| Compound | Symmetry | Functional | Cell volume per atom [Å^3/atom] |
|---|---|---|---|
| orthorhombic Sc5Bi4Se | Immm | SevenNet-l3i5 (machine-learned potential) | 25.7 |